rhombohedral KMnBr6 in #148; PET-OMat-S (machine-learned potential); E_form -0.9 eV per atom
PdPtNiSi3 in Pmm2; RPA@r2SCAN (remark: doubtful: it includes the strain energy of another functional's geometry); E_form -0.2 eV per atom
triclinic Mo2O2ICl7 in #1, biaxially strained by +0.75% in the (100) plane; vdW-DF2; calculated minimum vertical band gap 0.569 eV
CaReF6 in R-3, -2.4% uniaxial strain along [0001]; LDA; net magnetic moment μ 0.4 Bohr magnetons per atom
HfTiMo2O10 in P-1, +2.4% uniaxial strain along [001]; HSE06; calculated minimum vertical band gap 3.738 eV; strain energy 6.396 meV/atom; longitudinal stress in uniaxial tension (+) or compression (−) 5.394 GPa
HfTiZr4Si4 in P4/m; LDA; N(E) within ~0.2 eV of EF 0.902 states/eV per atom
tetragonal Cu2NiSn in #123; HSE06; softest optical mode frequency at q = 0 (negative if unstable) 119.4 cm^-1
V4Ni3Co in P4/mmm; SevenNet-0 (machine-learned potential); stiffness matrix element C11 145.3 GPa; stiffness matrix element C12 175.8 GPa; stiffness matrix element C13 133.4 GPa; stiffness matrix element C33 279.1 GPa; stiffness matrix element C44 66.85 GPa
tetragonal Ca4SnTe5 in #139, at 3 gigapascals; r2SCAN; mean atomic volume 31 Å^3/atom
orthorhombic Ti3Mo in #74; r2SCAN (remark: doubtful: the average over energy may be far from the value at the Fermi level itself, and can even change the other way); N(E) within ~0.2 eV of EF 1.066 states/eV per atom
RuGa2 in P4/mmm; PBEsol; softest optical mode frequency at q = 0 (negative if unstable) 132.9 cm^-1
tetragonal Fe2Ni9Cu in #123; PBEsol+DMFT; largest persistent d-electron local moment in the paramagnet 2.449 μ_B; largest instantaneous d-shell magnetic moment 2.696 μ_B